Computed values

Calculations on N on O's site in ZnC2O4 (P21/c) (site 4e at 0.2 0.2 0.82) with r2SCAN with HSE06 band edges (remark: further charges may be stable) yield an emission FWHM at room temperature for electron capture in charge state 0 of 0.72 eV.

Calculations on interstitial N (N_{i}) in 2H-tungsten diselenide with DD-RSH-CAM yield a charge-state transition level (+/0) referenced to the VBM of 0.17 eV, a donor ionization energy (+/0) of 1.34 eV, an acceptor ionization energy (0/-) of 0.78 eV and a charge-state transition level (0/-) under the CBM of 0.74 eV.